Simulation summary

rhombohedral GeSb2SeTe3 in #160, substitutional As impurity at the Se site (As_Se), ε_biaxial = -1.5%, strain plane (0001) in the ordered-cell basis, doping level 1/4
functional: DFT (r2SCAN)
remark: doubtful: it includes the strain energy of another functional's geometry
substitution energy E_sub: 0.53 eV

Mo6PtAl in Pm-3, neutral Mo vacancy, 32-atom cell, from the pure elements
functional: DFT (PBEsol)
defect formation energy: 3.21 eV

GeBi2Te4 in R3m, neutral Te vacancy (next to 3 Bi and 3 Ge), 28-atom cell
functional: PBE0
theoretical largest energy gap near the Fermi level: 1.000 eV
theoretical energy gap between occupied and unoccupied states: 1.000 eV
observed: undoped GeBi2Te4 (trigonal, R-3m): band gap = 0.19 eV

PtPI in P3m1, sheet, 4 layers
functional: PW91
near-Fermi-level density of states (DOS, window half-width ≈ 0.2 eV): 0.374 states/eV per atom